First-principles data

## AsAuCa in P63mc, no. 186, Va(Ca)×, 24-atom cell, μ_i = μ_i(pure element)
DFT (r2SCAN) results
remark: doubtful: it includes the strain energy of another functional's geometry
E_form: 3.5 eV

## RhZn7 in Fm-3m, no. 225, Zn(Rh)×, supercell of 32 atoms, under zinc-rich conditions
OFR2 results
remark: doubtful: it includes the strain energy of another functional's geometry
E_form: 0.2 eV

## MgAg2GeTe4 in I-42m, neutral Ge-on-Mg antisite, 32-atom cell, from the pure elements
PET-OMat-S+D3(BJ) (machine-learned potential) results
E_form: 1.9 eV

## Pb4F7I in Cmcm, neutral I-on-Pb antisite (8-fold site), 24-atom cell, from the pure elements
r²SCAN+rVV10 results
remark: doubtful: the cell's symmetry or starting geometry may have kept it from a lower structure
E_form: 6.0 eV

## Pb6Se4SnTe3 in Cm, no. 8, Se(Pb)× (site 4 of 6), 42-atom cell, μ_i = μ_i(pure element)
DFT (LDA) results
remark: doubtful
E_form: 2.1 eV

## Al2Ga2P3Sb in P3m1, no. 156, Va(Sb)×, 32-atom cell, μ_i = μ_i(pure element)
DFT (LDA) results
remark: doubtful: it includes the strain energy of another functional's geometry
E_form: 2.2 eV

## GaRh2SiY in P4/nmm, no. 129, Va(Si)×, 30-atom cell, μ_i = μ_i(pure element)
MACE-MPA-0 (machine-learned potential) results
E_form: 2.8 eV

## TiNbSi2As2 in P4mm, neutral Nb-on-Ti antisite, 24-atom cell, from the pure elements
PBEsol+SOC results
E_form: 0.1 eV